{"formula": "substitutional Al on an Ni site at the coincidence interface between Pnma NiSi(010) and bilayer graphene", "case": "1.13 nm² per solute atom, 4:21 coincidence of surface unit cells, 12.6° in-plane rotation, strain in graphene of 2.4% and 1%", "xc": "r2SCAN+rVV10", "remark": "not checked against measurements; an idealized interface, with no sites tried inside the graphene", "energy of the solute at its most stable segregation site minus that on a substitutional site in bulk NiSi [eV]": -2.05}
{"formula": "MnP-type NiSi with W substituted on Ni sites at the (011) twin boundary", "case": "substitutional at the most compressed Ni site, one solute per 0.66 nm²", "xc": "DFT (r2SCAN)", "remark": "not checked against measurements", "E_seg relative to a substitutional site in bulk NiSi (negative if bound) [eV]": 0.29}